DFT results

[B3LYP-D4/C-PCM with 12 explicit outer waters] [Cd(C₆H₄O₂)(OH)(H₂O)₂]- (solvent: water), square pyramidal, singlet, ligand bound by 2 phenolic O; ligand, in any protonation state: catecholate: d_mean(Cd–O_phenolic) = 2.256 Å, average Cd–O(hydroxide) bond length = 2.181 Å, average Cd–Ow bond distance = 2.381 Å, number of hydrogen bonds donated to outer-sphere water molecules = 4, number of hydrogen bonds accepted from outer-sphere water molecules = 8